DFT results

r²SCAN predicts that the YAgSn2 (1 1 1) surface (P4/mmm, No. 123) has a γ_surf of 0.71 J m-2.